compound, symmetry, case, method, remark, result
Ta2AlC, P63/mmc, Si on Al's site, PBEsol on r²SCAN geometries, not checked against measurements, solution energy (against bulk Si and bulk Al) 0.04 eV
tetragonal (P42/nmc) HfO2 with N on 3.12% of the anion sites and compensating vacancies on 1.56% of the O sites, -, "clamped to the polar phase's (001) plane at -2% biaxial strain, in its own lowest orientation, Hf32O61N2 cell", DFT-PBEsol, "not checked against measurements; the tetragonal cell is distorted, and is tetragonal only on average", mean optical permittivity 5.25
gaseous MnCp(CO)(PF3), -, name: carbonyl(cyclopentadienyl)(trifluorophosphine)manganese, ωB97M-V//ωB97X-D3(BJ), not checked against measurements, anion vertical detachment energy 1.96 eV
"Ge(111), with one H on each top Ge atom", -, "etch step (*Ge)GeHCl2 + H2O(g) → *GeH + GeHCl2(OH)(g) (H2O breaking the last Ge-Ge back bond), 1.25 nm² cell", r²SCAN+rVV10, this method missed its lab check on barriers, activation barrier (from the adsorbed state) 1.87 eV; transition-state energy (relative to the separated reactants) 1.59 eV; reverse barrier (from the adsorbed products) 1.40 eV
"β-Si3N4(0001), surface coverage 6.0 NH2 nm⁻² and 6.0 NH nm⁻²", -, "reaction N-WCl4* + NH3 + NH3 → N-WCl3(NH2)* + NH3·HCl (co-reactant's ligand exchange; following N-H* + WCl5 → N-WCl4* + HCl; the grafted W is bonded to one N of the surface; one surface proton has also moved), 1.50 nm² supercell", RPBE//r²SCAN+rVV10, r2SCAN+rVV10 missed its lab check on barriers, activation barrier (from the adsorbed state) 1.04 eV; transition-state energy (relative to the separated reactants) 0.47 eV; reverse barrier (from an intermediate) 0.59 eV
elementary step C2H4* + * → CH2CH* + H* on Ir(100), -, -, harmonic transition-state theory on optB88-vdW//rev-vdW-DF2, the same calculation in rev-vdW-DF2 missed its lab check on barriers, "log10 of the forward rate constant in s⁻¹ (200 °C) 9.4; log10 of the forward rate constant in s⁻¹ (300 °C) 10.0; log10 of the forward rate constant in s⁻¹ (400 °C) 10.3; log10 of the backward rate constant in s⁻¹ (300 °C, per site at unit coverages) 6.4; log10 of the reaction probability per collision from the gas (300 °C) 0.0"
monoclinic HfO2, No. 14, "(In_{Hf} + Ta_{Hf}) complex, charge 0, atom: Ta with 7 O at 1.93 to 2.22 Å, part of the defect", PBEsol ΔSCF on r²SCAN geometries, "such values missed their lab check, which had only other elements; the frozen core may make Ta's shifts 10 to 20% too large", core-level Ta 4f binding-energy shift (relative to Ta on Hf's site at charge +1) -0.31 eV
hydroxylated (1-102) surface of α-Al2O3 with OH coverages of 4.1 nm⁻² (terminal) and 4.1 nm⁻² (bridging), -, "C atom (bonded to H, N and C; one of 2 alike) of intact adsorbed pyridine, adsorbed at a surface density of 0.82 × 10¹⁴ per cm²", PBEsol ΔSCF on r²SCAN+rVV10 geometries, -, "core-level C 1s binding energy (from the vacuum level of the adsorbate-free surface, calibrated to one measured line) 290.67 eV"
bare (111)-oriented rhodium surface, -, "surface Rh atom (bonded to 9 Rh, and to N of the adsorbate; 0.1 Å above the adsorbate-free surface's top heavy atom; one of 3 alike) beside the adsorbed product of the step NMe2* → NMe* + CH3* (earlier: NMe2 is adsorbed alone), adsorbed at a surface density of 1.01 × 10¹⁴ per cm²", RPBE ΔSCF on r²SCAN+rVV10 geometries, "its lab check passed, but had no case like this; the product may have lower forms", "core-level Rh 3d5/2 binding energy (from the Fermi level, calibrated to one measured line) 307.18 eV; core-level Rh 3d5/2 binding-energy shift (relative to the substrate's own line) -0.04 eV"
reaction Ru(cymene)(chd)* + O* → Ru(cymene)* + cyclo[CH(O)CH2CH2CHCHCH]* on Ru(0001) precovered with 7.5 O per nm², -, "1.59 nm² cell, chd: 1,3-cyclohexadiene, cymene: p-cymene", harmonic transition-state theory on rev-vdW-DF2, "this method missed its lab check on clean surfaces' barriers; includes a transfer of charge that depends on the cell, and is probably overstated; the path may rise further; only an estimate, as no saddle converged; may be too fast, as any rise to the separated fragments isn't counted", "log10 of the forward rate constant in s⁻¹ (200 °C, per site at unit coverages) -2.2; log10 of the forward rate constant in s⁻¹ (300 °C, per site at unit coverages) 0.4; log10 of the forward rate constant in s⁻¹ (400 °C, per site at unit coverages) 2.3"
a Si dangling bond (backed by two C and one N) with As in place of the Si near the interface of nitrided SiO2 on 4H-SiC(11-20), -, 0.7 Å into the 4H-SiC from interface 2, DFT-HSE06, one site in one model; not checked against measurements, passivation reaction energy (negative if exothermic) exchanging atoms with grey As and Si (Fermi level at mid-gap of 4H-SiC) 0.28 eV
non-crystalline In–Ga–Zn oxide with [In]:[Ga]:[Zn] = 1:3:6, -, "Ga atom (bonded to 4 O; 3.13 Å from the defect) at interstitial H (charge +1; as a hydroxyl; nearest metals Zn at 2.5 Å, Zn at 2.5 Å, Zn at 2.6 Å, Ga at 3.1 Å and In at 3.6 Å)", DFT-r2SCAN, "not checked against measurements; a learned potential made the glass; includes a lasting rearrangement of the glass; without the cell's charged background, about 0.2 eV higher per unit of positive charge; with the core hole its sign may differ", initial-state Ga 1s binding-energy shift (relative to its element's mean in the defect-free film) -0.14 eV; initial-state Ga 1s binding-energy shift (relative to the same atom without the defect) 0.04 eV
the aqueous cleavage of the In-N bond of In(OH)2(H2O)-NHIn(OH)2(H2O) (a cluster model of InN) by HF2⁻, -, "3 further explicit waters, etchant at 1 mol/L, a path on which the metal first binds the new group", LC-ωPBE-D3(BJ)/SMD//B3LYP-D4, "this method missed its lab check; includes the metal's uptake of water; the metal may hold too few waters; forms with a further bridge, which can be much lower, were left out", Gibbs energy of the product complex relative to the separated reactants (25 °C) -62.0 kJ/mol
amorphous-phase Ga2O3, -, O atom (of those within 4 Å) whose 1s level changes most at an O vacancy holding one H (charge -1; with two electrons trapped on metals), HSE06 on r²SCAN geometries, such values missed their lab check; a learned potential made the glass; some sites aren't minima in HSE06; some sites include a lasting rearrangement of the glass, size of the quadrupole coupling C_Q of ¹⁷O (mean over 27 sites) 5.25 MHz; size of the quadrupole coupling C_Q of ¹⁷O (lowest of 27 sites) 2.86 MHz; size of the quadrupole coupling C_Q of ¹⁷O (highest of 27 sites) 7.52 MHz; scatter (1σ) of the size of the quadrupole coupling C_Q of ¹⁷O (over 27 sites) 1.01 MHz; size of the quadrupole coupling C_Q of ¹⁷O (mean over the 4 sites where it's bonded to 2 Ga) 5.27 MHz; size of the quadrupole coupling C_Q of ¹⁷O (mean over the 22 sites where it's bonded to 3 Ga) 5.35 MHz
bare (110)-oriented tantalum surface, -, "surface Ta atom (bonded to H and 10 Ta, and to C and Ga of the adsorbate; 0.3 Å above the adsorbate-free surface's top heavy atom) beside the adsorbed product of the step GaMe3 → GaMe2* + Me*, adsorbed at a surface density of 0.81 × 10¹⁴ per cm²", r²SCAN on r²SCAN+rVV10 geometries, the product may have lower forms, "Bader charge of Ta (ground state) 0.27 e; Bader charge of Ta (with the core hole, counting its charge) -0.45 e"
gas-phase dissociative ionization e⁻ + MgCp(vinyl) → MgCp⁺ + C2H3 + 2 e⁻, -, -, r²SCAN-D4//ωB97X-D3(BJ), not checked against measurements, thermochemical threshold energy at 0 K 9.42 eV
interstitial H near the interface of SiO2 on relaxed Si0.25Ge0.75(001), -, "0.6 Å from interface 2 inside Si0.25Ge0.75, charge-dependent bonding: 2 Si at +1, 1 Si at -1", DFT-HSE06, one site in one model; its rebonding leaves an atom further out short of a bond; this method missed its lab check; includes rebonding, mass-weighted displacement ΔQ between the charge states (+1/-1) 9.2 amu^½ Å
amorphous In-Ga-Zn oxide (In:Ga:Zn = 1:2:1), -, O atom (of those within 4 Å) whose 1s level changes most at an O vacancy (charge 0), r²SCAN with a full core hole, such values missed their lab check; a learned potential made the glass; some sites include a lasting rearrangement of the glass, "scatter (1σ) of the centroid of the O K-edge absorption (over 32 sites) 0.25 eV; centroid of the O K-edge absorption (over 528 to 548 eV, with 1 eV broadening, calibrated to ZnO's measured peak, mean over the 7 sites where it's bonded to 2 Ga and 1 Zn) 538.77 eV; centroid of the O K-edge absorption (over 528 to 548 eV, with 1 eV broadening, calibrated to ZnO's measured peak, mean over the 3 sites where it's bonded to 2 In and 1 Ga) 538.37 eV; centroid of the O K-edge absorption (over 528 to 548 eV, with 1 eV broadening, calibrated to ZnO's measured peak, mean over the 4 sites where it's bonded to 1 In and 2 Ga) 538.64 eV; centroid of the O K-edge absorption (over 528 to 548 eV, with 1 eV broadening, calibrated to ZnO's measured peak, mean over the 9 sites where it's bonded to 1 In, 1 Ga and 1 Zn) 538.62 eV; centroid of the O K-edge absorption (over 528 to 548 eV, with 1 eV broadening, calibrated to ZnO's measured peak, mean over the 3 sites where it's bonded to 1 In, 1 Ga and 2 Zn) 538.65 eV"
ordered inverse spinel SnZn2O4, No. 91, Ar_{i}, DFT-HSE06, the guest may have taken a host atom's site, "distance from the Ar atom to its nearest neighbour, Zn (charge +2) 2.57 Å"
"fluorinated wurtzite ZnO(0001), with 5.6 bridging F per nm²", -, "etch step *ZnF + HCl(g) → *ZnF-Cl + H (on 1 F), where Cl is shared with Zn (HCl splitting its H-Cl bond), at a site with one Zn that starts bonded to O at 1.93, O at 1.93, O at 1.94 and F at 2.07 Å, 1.08 nm² cell", r²SCAN+rVV10, not checked against measurements; the polar slab has an unscreened field, reaction energy (from the separated reactants to the product) -1.20 eV
WS2 (tungsten sulfide), -, "sulfur recoil atom, 2H polytype, 3-fold W-coordinated, 150-atom supercell at 0 K, r2SCAN+rVV10 lattice constants, recoil along [-1 0.04 0.96 0.42], 4° from the nearest bond direction, impact parameter 0.2 Å to the W atom 2.4 Å ahead, single trajectory at a 17.2 eV recoil", r²SCAN molecular dynamics, -, potential energy over the perfect crystal's (at 445.55 fs) 11.40 eV; potential energy over the perfect crystal's (at 663.19 fs) 10.19 eV; potential energy over the perfect crystal's (at 992.3 fs) 9.09 eV
non-crystalline In–Ga–Zn oxide with [In]:[Ga]:[Zn] = 5:1:6, -, "O atom (bonded to 3 In and 1 Zn; 3.95 Å from the defect) at an O vacancy holding two H (charge +2; as one H on metal and a hydroxyl; the missing O was bonded to 4 Zn; nearest metals Zn at 1.9 Å, Zn at 1.9 Å, Zn at 2.0 Å, Zn at 2.0 Å and Ga at 3.6 Å)", HSE06 on r²SCAN geometries, such values missed their lab check; a learned potential made the glass, quadrupole coupling C_Q of ¹⁷O 2.02 MHz
Al(N(CH3)2)F on the Al/Ru-terminated RuAl(110) surface, -, -, rev-vdW-DF2, -, net Bader charge on the adsorbate 0.57 e; work function change on adsorption (one adsorbate per 1.01 nm²) -0.01 eV; highest harmonic wavenumber of the adsorbate 2985 cm-1
non-crystalline In–Ga–Zn oxide with [In]:[Ga]:[Zn] = 2:1:1, -, "Ga atom (neighbours O at 1.83, 1.87 and 1.95 Å; H at 1.53 Å; nearest metal Zn at 2.78 Å; 1.53 Å from the defect) at an O vacancy with one H 3.1 Å away (charge -1; as H on metal; the missing O was bonded to 1 Ga and 2 Zn; the metals nearest to the vacant site are Zn at 1.6 Å, Ga at 1.6 Å, Zn at 2.2 Å, Zn at 2.6 Å and In at 3.3 Å)", r²SCAN ΔSCF, "not checked against measurements; a learned potential made the glass; the structure isn't a minimum in HSE06; it may ionize in a larger cell; metals trap two of the electrons, and in HSE06 such forms are almost never as stable as charge +1; without the cell's charged background, about 0.2 eV higher per unit of positive charge", core-level Ga 2p binding-energy shift (relative to its element's mean in the defect-free film) 0.22 eV
amorphous In-Zn mixed oxide with a molar In-to-Zn ratio of 1:5, -, "O atom (bonded to 1 In and 3 Zn; 2.93 Å from the defect) at an O vacancy holding one H (charge +1; as H on metal; the missing O was bonded to 2 In and 2 Zn; nearest metals Zn at 2.0 Å, In at 2.2 Å, Zn at 2.3 Å, In at 2.4 Å and In at 2.8 Å)", HSE06 on r²SCAN geometries, such values missed their lab check; a learned potential made the glass, quadrupole coupling C_Q of ¹⁷O -1.97 MHz
amorphous-phase In2O3, -, "O atom (bonded to 4 In; 3.55 Å from the defect) at an O vacancy (charge 0; the missing O was bonded to 4 In; nearest metals In at 2.0 Å, In at 2.1 Å, In at 2.3 Å, In at 2.8 Å and In at 3.4 Å)", DFT-r2SCAN, not checked against measurements; a learned potential made the glass; the structure isn't a minimum in HSE06; it may ionize in a larger cell; with the core hole its sign may differ, initial-state O 1s binding-energy shift (relative to its element's mean in the defect-free film) 0.34 eV; initial-state O 1s binding-energy shift (relative to the same atom without the defect) 0.16 eV
amorphous In-Ga mixed oxide with a molar In-to-Ga ratio of 1:5, -, "Ga atom (bonded to 5 O at 1.92 to 2.03 Å), sample 6, generated by quenching, no defect introduced", r²SCAN with semicore states, "such values missed their lab check; a learned potential made the glass; the sign means little, as η is near 1", quadrupole coupling C_Q of ⁷¹Ga 18.3 MHz
reaction [TeO(OH)2(H2O)] + C6H8O7 ⇌ [Te(C6H6O7)(OH)2(H2O)] + H2O in aqueous solution, -, "ligand, in any protonation state: citrate", ωB97M-V/SMD//B3LYP-D4 with no outer waters, "not checked against measurements, and ωB97M-V/SMD's mean absolute error on binding constants is 9.3 log units", log10 of the equilibrium constant at 25 °C 4.8; standard Gibbs energy of reaction at 25 °C -27.1 kJ/mol
a shorted capacitor of wurtzite Ga0.67Sc0.33N (0001) between Si-ended NiSi2(111) electrodes, -, "8 cation planes thick, ordered alloy with zigzag chains of the rarer cation, fluorite-type NiSi2 strained to fit the film, abrupt single-domain model, planes counted from the interface that the polarization points away from", r²SCAN+rVV10, not checked against measurements, out-of-plane polar cation-anion offset in cation plane 7 0.57 Å; out-of-plane polar cation-anion offset in cation plane 8 0.63 Å
"a single Ge adatom on bare WC(0001), ending in W", -, -, r²SCAN+rVV10, this method missed its lab check on barriers, hopping diffusion barrier in the easiest direction 0.308 eV
zinc-blende GaP, -, "Si_{P}, charge 0, spin 1/2, about Cs symmetry, nucleus: Ga with 1 Si at 2.36 Å and 3 P at 2.36 to 2.38 Å, 2.36 Å from the atom with the most spin", DD-PBE0 on HSE06 geometries, probably depends on the cell's size; sensitive to the k-mesh, net spin on the atom (in its Voronoi cell) 0.001 electrons
α-quartz GeO2, P3121, "Al on Ge's site next to P on Ge's site, charge 0, C1 symmetry, local vibrational mode: the 9th highest of 12, in a phonon gap", DFT-r2SCAN, -, share of the mode's kinetic energy (on an O 1.74 Å from the defect's Al) 0.06; share of the mode's kinetic energy (on the defect's Al) 0.06